First-principles data

formula	space group	case	method	remark	result
TiP-type HfAs	P6_3/mmc	holes	HSE06+SOC	-	300 K Seebeck coefficient when doped to 1e+18 carriers per cubic centimeter -21 μV/K; 300 K Seebeck coefficient when doped to 1e+19 carriers per cubic centimeter -21 μV/K; 300 K Seebeck coefficient when doped to 1e+20 carriers per cubic centimeter -21 μV/K; 300 K Seebeck coefficient when doped to 1e+21 carriers per cubic centimeter 3 μV/K
BeAs2 (beryllium arsenide)	P2_1/c	electrons	HSE06+SOC	-	300 K Seebeck coefficient when doped to 1e+18 carriers per cubic centimeter -553 μV/K; 300 K Seebeck coefficient when doped to 1e+19 carriers per cubic centimeter -356 μV/K; 300 K Seebeck coefficient when doped to 1e+20 carriers per cubic centimeter -173 μV/K; 300 K Seebeck coefficient when doped to 1e+21 carriers per cubic centimeter -28 μV/K
SrCuInS3 (strontium copper indium sulfide)	P2_1/m	holes	r2SCAN+SOC	The undoped crystal's own electrons and holes change the coefficient by 10 μV/K or more up to 10¹⁸ per cm³ at 900 K, and the second set's often at heavier doping and lower temperature too. Those values hang on the gap, and on giving electrons and holes the same relaxation time. r2SCAN usually makes a gap too narrow. HSE06 gives these bands a gap of 1.67 eV	300 K Seebeck coefficient when doped to 1e+18 carriers per cubic centimeter 647 μV/K; 300 K Seebeck coefficient when doped to 1e+19 carriers per cubic centimeter 448 μV/K; 300 K Seebeck coefficient when doped to 1e+20 carriers per cubic centimeter 248 μV/K; 300 K Seebeck coefficient when doped to 1e+21 carriers per cubic centimeter 37 μV/K
Ba2NdNbO6	Fm-3m	holes	r2SCAN+SOC	-	300 K Seebeck coefficient when doped to 1e+18 carriers per cubic centimeter 762 μV/K; 300 K Seebeck coefficient when doped to 1e+19 carriers per cubic centimeter 564 μV/K; 300 K Seebeck coefficient when doped to 1e+20 carriers per cubic centimeter 367 μV/K; 300 K Seebeck coefficient when doped to 1e+21 carriers per cubic centimeter 181 μV/K
InGaN2	Pmc21	electrons	HSE06+SOC	-	300 K Seebeck coefficient when doped to 1e+18 carriers per cubic centimeter -242 μV/K; 300 K Seebeck coefficient when doped to 1e+19 carriers per cubic centimeter -87 μV/K; 300 K Seebeck coefficient when doped to 1e+20 carriers per cubic centimeter -23 μV/K
Ba2Ta2O7	Cmcm	holes	r2SCAN+SOC	-	300 K Seebeck coefficient when doped to 1e+18 carriers per cubic centimeter 656 μV/K; 300 K Seebeck coefficient when doped to 1e+19 carriers per cubic centimeter 459 μV/K; 300 K Seebeck coefficient when doped to 1e+20 carriers per cubic centimeter 271 μV/K; 300 K Seebeck coefficient when doped to 1e+21 carriers per cubic centimeter 123 μV/K
AgCd2AlSe4	I-42m	electrons	HSE06+SOC	-	300 K Seebeck coefficient when doped to 1e+18 carriers per cubic centimeter -249 μV/K; 300 K Seebeck coefficient when doped to 1e+19 carriers per cubic centimeter -90 μV/K; 300 K Seebeck coefficient when doped to 1e+20 carriers per cubic centimeter -24 μV/K
SrCF	C2/m	electrons	HSE06+SOC	-	300 K Seebeck coefficient when doped to 1e+18 carriers per cubic centimeter -558 μV/K; 300 K Seebeck coefficient when doped to 1e+19 carriers per cubic centimeter -361 μV/K; 300 K Seebeck coefficient when doped to 1e+20 carriers per cubic centimeter -176 μV/K; 300 K Seebeck coefficient when doped to 1e+21 carriers per cubic centimeter -56 μV/K
CuAl(SO4)2	C2/m	electrons	HSE06+SOC	-	300 K Seebeck coefficient when doped to 1e+18 carriers per cubic centimeter -429 μV/K; 300 K Seebeck coefficient when doped to 1e+19 carriers per cubic centimeter -236 μV/K; 300 K Seebeck coefficient when doped to 1e+20 carriers per cubic centimeter -82 μV/K
Li2IrGa	F-43m	electrons	HSE06+SOC	-	300 K Seebeck coefficient when doped to 1e+18 carriers per cubic centimeter -3 μV/K; 300 K Seebeck coefficient when doped to 1e+19 carriers per cubic centimeter -3 μV/K; 300 K Seebeck coefficient when doped to 1e+20 carriers per cubic centimeter -3 μV/K; 300 K Seebeck coefficient when doped to 1e+21 carriers per cubic centimeter -3 μV/K
BaY2ZnO5 (barium yttrium zinc oxide)	Pnma	electrons	r2SCAN+SOC	-	300 K Seebeck coefficient when doped to 1e+18 carriers per cubic centimeter -549 μV/K; 300 K Seebeck coefficient when doped to 1e+19 carriers per cubic centimeter -354 μV/K; 300 K Seebeck coefficient when doped to 1e+20 carriers per cubic centimeter -181 μV/K; 300 K Seebeck coefficient when doped to 1e+21 carriers per cubic centimeter -42 μV/K
Sr2Al2SiO7	P2_1	electrons	r2SCAN+SOC	-	300 K Seebeck coefficient when doped to 1e+18 carriers per cubic centimeter -388 μV/K; 300 K Seebeck coefficient when doped to 1e+19 carriers per cubic centimeter -199 μV/K; 300 K Seebeck coefficient when doped to 1e+20 carriers per cubic centimeter -61 μV/K
SrCaF4 (strontium calcium fluoride)	R-3m	holes	HSE06+SOC	-	300 K Seebeck coefficient when doped to 1e+18 carriers per cubic centimeter 760 μV/K; 300 K Seebeck coefficient when doped to 1e+19 carriers per cubic centimeter 562 μV/K; 300 K Seebeck coefficient when doped to 1e+20 carriers per cubic centimeter 364 μV/K; 300 K Seebeck coefficient when doped to 1e+21 carriers per cubic centimeter 175 μV/K
Li8N2Te	I4_1md	electrons	r2SCAN+SOC	-	300 K Seebeck coefficient when doped to 1e+18 carriers per cubic centimeter -595 μV/K; 300 K Seebeck coefficient when doped to 1e+19 carriers per cubic centimeter -397 μV/K; 300 K Seebeck coefficient when doped to 1e+20 carriers per cubic centimeter -206 μV/K; 300 K Seebeck coefficient when doped to 1e+21 carriers per cubic centimeter -63 μV/K
LiBeP (lithium beryllium phosphide)	P4/nmm	electrons	HSE06+SOC	-	300 K Seebeck coefficient when doped to 1e+18 carriers per cubic centimeter -382 μV/K; 300 K Seebeck coefficient when doped to 1e+19 carriers per cubic centimeter -193 μV/K; 300 K Seebeck coefficient when doped to 1e+20 carriers per cubic centimeter -58 μV/K; 300 K Seebeck coefficient when doped to 1e+21 carriers per cubic centimeter -62 μV/K
Sr3SiO5 (tristrontium silicate)	P4/ncc	holes	HSE06+SOC	-	300 K Seebeck coefficient when doped to 1e+18 carriers per cubic centimeter 778 μV/K; 300 K Seebeck coefficient when doped to 1e+19 carriers per cubic centimeter 580 μV/K; 300 K Seebeck coefficient when doped to 1e+20 carriers per cubic centimeter 383 μV/K; 300 K Seebeck coefficient when doped to 1e+21 carriers per cubic centimeter 194 μV/K